Computed values

According to ωB97X-D3(BJ), the transition state of the gas-phase reaction MoH2Cp2 + Si(OOH)(OSiH3)3 → MoH(OOSi(OSiH3)3)Cp2 + H2 (singlet path; second reactant: a molecular model of a hydroperoxide; surface modeled: silica) (remark: another of the model's groups binds in the highest saddle, which may lie too low) has a distance between the Mo and H atoms of the bond being broken of 2.39 Å, a Mayer bond order of the breaking Mo–H bond of 0.21, a distance between the H and O atoms of the bond being broken of 1.96 Å, a Mayer bond order of the breaking H–O bond of 0.00, an interatomic distance R(Mo-O) of the incipient bond of 2.78 Å and a Mayer's bond order for the nascent molybdenum-oxygen bond of 0.14. At the ωB97X-D3(BJ) level, the gas-phase abstraction MoH2(EtCp)2 + OH → MoH(EtCp)2 + H2O shows a length of the reacting Mo–H bond in the first reactant of 1.67 Å, a BO_Mayer(Mo–H) of the reacting bond in reactant 1 of 0.84 and a Hirshfeld stockholder charge of the first reactant's molybdenum atom of 0.35 e.